First-principles data

r2SCAN+D4 predicts that Al<sub>2</sub>Cu(010) surface (No. 11) (thickness t = 5.6 Å) has a calculated band-gap energy of 0.00 eV. Measurements on bulk Al2Cu (Al2Cu type, I4/mcm) find a band gap of 0 eV (a metal, no gap). hybrid DFT (HSE06) gives S-site Br (Br<sub>S</sub>) in Cu<sub>3</sub>VS<sub>3</sub>Se (No. 160) (sublattice concentration 1/12) a calculated max. energy gap near E<sub>F</sub> of 1.625 eV, a calculated occupied-unoccupied gap of 1.625 eV, a net magnetic moment of the simulation cell (spin only) of 1 Bohr magnetons and a largest atomic spin magnetic moment of 1.035 Bohr magnetons. DFT (PBEsol) predicts that Ru<sub>2</sub>CoAl<sub>2</sub> (No. 139) has a magnetization M of 0.54 μB per atom. hybrid DFT (HSE06) gives Y<sub>2</sub>Ni<sub>2</sub>Ga(100) surface (No. 71) (thickness t = 6.2 Å) a workfunction of 3.42 eV.